First-principles data

[r2SCAN+rVV10] Si(111), with one OH on each top Si atom, etch step (*Si)3Si(OH) + HCl(g) → (*Si)3SiCl + H2O(g) (HCl replacing OH), 1.15 nm² cell: shift in the out-of-plane dipole per cell relative to the pre-step surface (positive toward vacuum, after reaction and loss of any volatile product) = -0.15 e Å